First-principles data

Calculations on CoNiSi in F$\bar{4}$3m, no. 216 with DFT-r2SCAN yield a magnetic moment of 0.62 Bohr magnetons per atom.
Calculations on rock-salt lanthanum monobismuthide with DFT-r2SCAN yield an average volume per atom of 37.0 Å3/atom.
Calculations on InGaSe$_{2}$ in R3m, no. 160 with r2SCAN+D3(BJ) (remark: doubtful: it includes the strain energy of another functional's geometry) yield a formation enthalpy of -0.65 eV per atom.
Calculations on Ga$_{2}$SeS in Pmn2$_{1}$, no. 31 with DFT-PBE yield a directional harmonic mean hole mass ⟨1/m$_{h}$*⟩⁻¹ of 0.831 m_e.